Computed values

formula; space group; system; theory; remark; result; expt.
orthorhombic Mg2SiO4; No. 36; Zn substitutional on Mg (4-fold site), sublattice concentration 1/12; WC; -; "calculated widest DOS gap near the Fermi level EF 4.291 eV; calculated highest occupied to lowest unoccupied eigenvalue gap 4.291 eV"; undoped Mg2SiO4 (forsterite, Pnma): band gap = 8.4 eV (single crystal)
monoclinic CuTi4Si4; No. 12; -; LDA; doubtful: it includes the strain energy of another functional's geometry; enthalpy of formation -0.75 eV per atom; -
tetragonal Ni2FeMn; No. 123; -; PBEsol; -; "density of states N(E) averaged over approximately EF ± 0.4 eV 1.022 states/eV per atom; maximum atom-resolved spin moment 2.771 μ_B"; -
monoclinic Rb2H2Te; No. 15; -; r²SCAN; -; electron effective mass m* 0.97 m₀; -